[r2SCAN+rVV10] Q³ α-cristobalite SiO₂(101) surface (4.9 SiOH nm⁻²), band of the antisymmetric C-H stretch of CH3 bonded to N (the higher in wavenumber of 2 such; 6 modes per cell) at the reacting site after the step La-O-H* + Hf(NMe2)4 → La-O-Hf(NMe2)3* + HNMe2 (earlier: LaCp3 binds at O-H and loses Cp as CpH, then H2O replaces the grafted group's Cp with OH, releasing CpH (twice)), simulation cell of 1.6 nm² (remark: other bonds also changed, which the equation doesn't show; the product may have lower forms): mean internuclear distance r of the bonds taking part in the stretch = 1.096 Å, bond-parallel Cartesian force constant k_∥ between the two bonded atoms = 28.9 eV/Å²